First-principles data

Task: estimate the PBE0-D3(BJ)//ωB97X-D3(BJ) result for the dipolar dissociation (DD) channel e⁻ + AlH$_2$Br → H⁻ + [AlHBr]⁺ + e⁻ (gas phase) (remark: not checked against measurements).
Answer: thermochemical threshold at 0 K 10.15 eV